Calculated properties

hydroxylated wurtzite ZnO(0001), with 5.6 bridging OH per nm², ordered monolayer of the aminosilane C16H37NSi (O-H* + R-SiMe2(NMe2) → O-SiMe2R* + HNMe2, R = dodecyl), 2.22 × 10¹⁴ molecules/cm², 2 per cell
functional: rev-vdW-DF2
remark: the polar slab has an unscreened field
n(gauche) for the tail bonds: 0 per cell
average number of bonds between adsorbate and surface, Nb: 1 per molecule
mean bond length between adsorbate Si and surface O: 1.65 Å